Calculated properties

| compound | symmetry | theory | result |
|---|---|---|---|
| C<sub>2</sub>CaCuO<sub>6</sub> | P-1, no. 2 | r2SCAN+U | mean Bader basin volume (Ca) 11.9 Å³; mean Bader basin volume (Cu) 9.4 Å³; mean Bader basin volume (C) 3.1 Å³; mean Bader basin volume (O) 13.4 Å³ |
| B<sub>3</sub>N<sub>6</sub>NaRa<sub>4</sub> | Im-3m, no. 229 | r2SCAN meta-GGA | mean Bader basin volume (Na) 8.9 Å³; mean Bader basin volume (Ra) 28.9 Å³; mean Bader basin volume (B) 4.1 Å³; mean Bader basin volume (N) 21.7 Å³ |